DFT results

When a near-interface H interstitial at Al2SiO5 on GaN(0001) (1.8 Å into the GaN from interface 1, the Ga face, (0001), of GaN against Al2SiO5, bonded to 1 N at charge +1, bonded to 1 Ga at charge -1) is calculated with HSE (remark: one site in one model; one charge is only metastable; the H stays a proton, with its electrons on the stack's own atoms; this method missed its lab check), the (+1/0) charge transition level above the VBM of GaN is 3.31 eV, the distance below the GaN CBM of the Fermi level at which charge states +1 and 0 have equal formation energy is -0.10 eV, the ε(+1/0) − E_VBM, a-Al2SiO5 is 4.10 eV and the trap depth below the conduction band of amorphous Al2SiO5, +1/0 transition is 1.62 eV.
When F on N's site with added H near the interface of Si3N4 on the polar faces of GaN (3.2 Å into the GaN from interface 1, the Ga face, (0001), of GaN against Si3N4) is calculated with HSE (remark: one site in one model; its depth differs with its charge; this method missed its lab check), the (+3/+1) charge transition level above the VBM of GaN is 1.32 eV.
When the N_O defect near the interface of SiO2 with the polar faces of GaN (6.0 Å into the amorphous SiO2 from interface 2, the N face, (000-1), of GaN against SiO2, at a site bonded to 2 Si) is calculated with r²SCAN (remark: one site in one model; the same calculation in HSE06 missed its lab check), the (0/-1) charge transition level above the VBM of GaN is 2.27 eV.
We ran HSE on interstitial H near the interface of pseudomorphic Al0.5Ga0.5N on GaN(0001) (5.1 Å into the GaN from interface 2, the N face, (000-1), of GaN against Al0.5Ga0.5N, bonded to 1 N at charge +1, bonded to 3 Ga at charge -1) (remark: one site in one model; its depth differs with its charge; this method missed its lab check) and found that its (+1/-1) charge transition level above the VBM of GaN is 2.93 eV, its distance below the GaN CBM of the Fermi level at which charge states +1 and -1 have equal formation energy is 0.28 eV, its (+1/-1) charge transition level above the VBM of Al0.5Ga0.5N is 3.17 eV and its distance below the Al0.5Ga0.5N CBM of the Fermi level at which charge states +1 and -1 have equal formation energy is 0.98 eV.
We ran HSE on C on Ga's site with added H near the interface of Al2O3 on GaN(0001) (3.3 Å into the GaN from interface 1, the Ga face, (0001), of GaN against Al2O3) (remark: one site in one model; a metastable level; the passivant doesn't stay bonded at the defect; includes a wider rearrangement of the stack; this method missed its lab check) and found that its (+3/+2) charge transition level above the VBM of GaN is 0.00 eV.
We ran HISS on oxygen vacancy near the HfO2/GaN(0001) interface (1.5 Å into the amorphous HfO2 from interface 2, the N face, (000-1), of GaN against HfO2, at a site bonded to 3 Hf) (remark: one site in one model; the defect moves or rebonds away from this site; the same calculation in HSE06 missed its lab check) and found that its (+1/0) charge transition level above the VBM of GaN is 2.72 eV.
We ran HISS on an Al vacancy near the interface of pseudomorphic Al0.25Ga0.75N on GaN(0001) (4.2 Å into the Al0.25Ga0.75N from interface 1, the Ga face, (0001), of GaN against Al0.25Ga0.75N, at a site bonded to 4 N) (remark: one site in one model; the defect moves or rebonds away from this site; the same calculation in HSE06 missed its lab check) and found that its (+4/+3) charge transition level above the VBM of GaN is 0.53 eV, its (+3/+2) charge transition level above the VBM of GaN is 1.54 eV and its (+2/0) charge transition level above the VBM of GaN is 0.96 eV.